compound & system & functional & remark & energy of the activated complex relative to the reactant in the gas phase [eV] \\
\hline
HCHO(ads) → HCO(ads) + H(ads) on Ir(111) at a CH precoverage of 3.9 nm⁻² & 1.03 nm² cell & rev-vdW-DF2 & this method missed its lab check on clean surfaces' barriers; any barrier to entering the layer is left out; the saddle is mainly another motion than the bond's breaking & -0.73 \\
bond scission of adsorbed WOBr4 that gives WBr4* and O* on tungsten (110) & - & rev-vdW-DF2 & this method missed its lab check; only an estimate, as no saddle converged; a reactant or product has no intact minimum & -5.06 \\
Rh(CH$_{2}$CHCH$_{2}$)$_{3}$* dissociation to Rh(CH$_{2}$CHCH$_{2}$)$_{2}$(CH$_{2}$CHCH)* + H* on H/Rh(111) with an initial coverage of 12.7 H atoms/nm² & 1.57 nm² cell & rev-vdW-DF2 & this method missed its lab check on clean surfaces' barriers; any barrier to entering the layer is left out & -0.53 \\
SiHI$_{3}$* → SiHI$_{2}$* + I* on the Ni/Si-terminated NiSi(010) surface (lattice parameters b < a < c) & - & r2SCAN+rVV10//rev-vdW-DF2 & the same calculation in rev-vdW-DF2 missed its lab check; a reactant or product has no intact minimum & -2.52 \\